Computed values

uncharged aqueous species [Ti(HCO3)(OH)3(H2O)2], distorted octahedral, singlet, ligand bound by 1 O, protonated at O; ligand, in any protonation state: carbonate
functional: B3LYP-D4/C-PCM with no outer waters
bond length between Ti and the ligand O atom: 2.085 Å
shortest Ti–OH bond length: 1.805 Å
length of the longest titanium–hydroxide bond: 1.843 Å
minimum Ti–O(H2O) bond distance: 2.237 Å
longest Ti–OH2 bond length: 2.246 Å